DFT results

compound  symmetry  system  theory  result
LiMgN (lithium magnesium nitride)  -  slab model of the (101) surface, t ≈ 12 Å, outermost Li atoms replaced with K  DFT-HSE06  CBM depth below vacuum 1.4 eV
tetragonal Zr2Zn (100) surface  No. 139  d_slab = 4.9 Å  DFT-r2SCAN  near-Fermi-level density of states (DOS, window half-width ≈ 0.2 eV) 1.027 states/eV per atom
anti-Ruddlesden–Popper Ca4As2O  I4/mmm  (100) surface, 6.7 Å film  DFT-PBEsol  work function Φ 3.2 eV
rhombohedral BiSbSe2Te  No. 166  2D slab, 3-layer slab  PBE+D3(BJ)  cleavage energy E_cl 0.4 J m⁻²